Formula  Symmetry  Theory  Computed E_gap [eV]
Y-Pd-Au compound YPdAu2  Pmmn, #59  r²SCAN  0.00